Simulation summary

According to HSE, ZnMoO4 (P2/c) (-4.5% biaxial strain in the (100) plane, other dimensions held) has a lowest zone-center optical phonon frequency (negative if imaginary) of 117.6 cm-1.